r²SCAN predicts that the Sb_N defect in dimolybdenum nitride (I41/amd, tetragonal) has a Bader charge on Sb of -0.55 e, a local magnetic moment on Sb of 0 μB, a relaxation volume ΔV_rel of 24.2 Å^3, a nearest Sb–Mo separation of 2.43 Å and a nearest Sb–N separation of 2.89 Å.

r2SCAN on r2SCAN+rVV10 geometries predicts that a Sb atom (in C8H24GeO2SbSi2; bonded to Ge and 2 Si) of the adsorbed product of the step O-Ge(OMe)3* + Sb(SiMe3)3 → O-Ge(OMe)2(Sb(SiMe3)2)* + SiMe3(OMe) (earlier: Ge(OMe)4 binds at O-H and loses OMe as MeOH) on hydroxylated α-cristobalite SiO2(101) (single silanols, 4.9 OH/nm²) (coverage 0.61 × 10¹⁴ cm⁻²) (remark: the product may have lower forms) has a ground-state q_Bader(Sb) of -0.28 e.